formula & space group & case & functional & remark & result \\
\hline
half-Heusler AlLiSi & - & hole-type charge carriers & r²SCAN + spin-orbit coupling & The undoped crystal's own electrons and holes change the coefficient by 10 μV/K or more up to 10¹⁹ per cm³ at 600 K and up to 10²⁰ at 900 K, and the second set's often at heavier doping and lower temperature too. Those values hang on the gap, and on giving electrons and holes the same relaxation time. r2SCAN usually makes a gap too narrow. HSE06 gives these bands a gap of 0.47 eV & thermopower at 600 K for a doping level of 1e+18 cm⁻³ 110 uV/K; thermopower at 600 K for a doping level of 1e+19 cm⁻³ 330 uV/K; thermopower at 600 K for a doping level of 1e+20 cm⁻³ 200 uV/K; thermopower at 600 K for a doping level of 1e+21 cm⁻³ 61 uV/K \\
double perovskite TaLa2LiO6 & - & hole-type charge carriers & r²SCAN + spin-orbit coupling & - & thermopower at 600 K for a doping level of 1e+18 cm⁻³ 833 uV/K; thermopower at 600 K for a doping level of 1e+19 cm⁻³ 635 uV/K; thermopower at 600 K for a doping level of 1e+20 cm⁻³ 437 uV/K; thermopower at 600 K for a doping level of 1e+21 cm⁻³ 238 uV/K \\
ZrOsSi & Pnma & holes & HSE06 + spin-orbit coupling & - & thermopower at 600 K for a doping level of 1e+18 cm⁻³ 28 uV/K; thermopower at 600 K for a doping level of 1e+19 cm⁻³ 43 uV/K; thermopower at 600 K for a doping level of 1e+20 cm⁻³ 104 uV/K; thermopower at 600 K for a doping level of 1e+21 cm⁻³ 98 uV/K \\
SnCuSbSe3 & P2_1/m & hole-type charge carriers & r²SCAN + spin-orbit coupling & The undoped crystal's own electrons and holes change the coefficient by 10 μV/K or more up to 10¹⁹ per cm³ at 600 K and up to 10²⁰ at 900 K, and the second set's often at heavier doping and lower temperature too. Those values, of which some even have their sign reversed, hang on the gap, and on giving electrons and holes the same relaxation time. r2SCAN usually makes a gap too narrow. HSE06 gives these bands a gap of 0.66 eV & thermopower at 600 K for a doping level of 1e+18 cm⁻³ 122 uV/K; thermopower at 600 K for a doping level of 1e+19 cm⁻³ 361 uV/K; thermopower at 600 K for a doping level of 1e+20 cm⁻³ 204 uV/K; thermopower at 600 K for a doping level of 1e+21 cm⁻³ 63 uV/K \\
PdCaTeO6 & P-31c & hole-type charge carriers & r²SCAN + spin-orbit coupling & The holes are so heavy that they may hop rather than move in bands, which the calculation assumes & thermopower at 600 K for a doping level of 1e+18 cm⁻³ 826 uV/K; thermopower at 600 K for a doping level of 1e+19 cm⁻³ 628 uV/K; thermopower at 600 K for a doping level of 1e+20 cm⁻³ 430 uV/K; thermopower at 600 K for a doping level of 1e+21 cm⁻³ 233 uV/K \\
Mg3MoO6 & R-3 & holes & r²SCAN + spin-orbit coupling & The holes are so heavy that they may hop rather than move in bands, which the calculation assumes & thermopower at 600 K for a doping level of 1e+18 cm⁻³ 814 uV/K; thermopower at 600 K for a doping level of 1e+19 cm⁻³ 616 uV/K; thermopower at 600 K for a doping level of 1e+20 cm⁻³ 417 uV/K; thermopower at 600 K for a doping level of 1e+21 cm⁻³ 216 uV/K \\
SrCaB5O9Cl·H2O & P1 & mobile electrons & r²SCAN + spin-orbit coupling & - & thermopower at 600 K for a doping level of 1e+18 cm⁻³ -507 uV/K; thermopower at 600 K for a doping level of 1e+19 cm⁻³ -311 uV/K; thermopower at 600 K for a doping level of 1e+20 cm⁻³ -134 uV/K \\
Y3CuGeS7 & P63 & electrons & HSE06 + spin-orbit coupling & - & thermopower at 600 K for a doping level of 1e+18 cm⁻³ -672 uV/K; thermopower at 600 K for a doping level of 1e+19 cm⁻³ -475 uV/K; thermopower at 600 K for a doping level of 1e+20 cm⁻³ -284 uV/K; thermopower at 600 K for a doping level of 1e+21 cm⁻³ -110 uV/K \\
PdCs2I2Cl4 & I4/mmm & hole-type charge carriers & r²SCAN + spin-orbit coupling & The undoped crystal's own electrons and holes change the coefficient by 10 μV/K or more up to 10¹⁸ per cm³ at 600 K and up to 10¹⁹ at 900 K, and the second set's often at heavier doping and lower temperature too. Those values, of which some even have their sign reversed, hang on the gap, and on giving electrons and holes the same relaxation time. r2SCAN usually makes a gap too narrow. HSE06 gives these bands a gap of 1.30 eV & thermopower at 600 K for a doping level of 1e+18 cm⁻³ 428 uV/K; thermopower at 600 K for a doping level of 1e+19 cm⁻³ 473 uV/K; thermopower at 600 K for a doping level of 1e+20 cm⁻³ 285 uV/K; thermopower at 600 K for a doping level of 1e+21 cm⁻³ 127 uV/K \\
GeTa2O6 & Cc & holes & r²SCAN + spin-orbit coupling & - & thermopower at 600 K for a doping level of 1e+18 cm⁻³ 719 uV/K; thermopower at 600 K for a doping level of 1e+19 cm⁻³ 520 uV/K; thermopower at 600 K for a doping level of 1e+20 cm⁻³ 323 uV/K; thermopower at 600 K for a doping level of 1e+21 cm⁻³ 132 uV/K \\
wurtz-stannite GaCd2AgSe4 & - & hole-type charge carriers & r²SCAN + spin-orbit coupling & The undoped crystal's own electrons and holes change the coefficient by 10 μV/K or more up to 10¹⁸ per cm³ at 900 K, and the second set's often at heavier doping and lower temperature too. Those values hang on the gap, and on giving electrons and holes the same relaxation time. r2SCAN usually makes a gap too narrow. HSE06 gives these bands a gap of 1.46 eV & thermopower at 600 K for a doping level of 1e+18 cm⁻³ 601 uV/K; thermopower at 600 K for a doping level of 1e+19 cm⁻³ 404 uV/K; thermopower at 600 K for a doping level of 1e+20 cm⁻³ 222 uV/K; thermopower at 600 K for a doping level of 1e+21 cm⁻³ 87 uV/K \\
rock-salt BiSc & Fm-3m & mobile electrons & HSE06 + spin-orbit coupling & - & thermopower at 600 K for a doping level of 1e+18 cm⁻³ -10 uV/K; thermopower at 600 K for a doping level of 1e+19 cm⁻³ -10 uV/K; thermopower at 600 K for a doping level of 1e+20 cm⁻³ -11 uV/K; thermopower at 600 K for a doping level of 1e+21 cm⁻³ -11 uV/K \\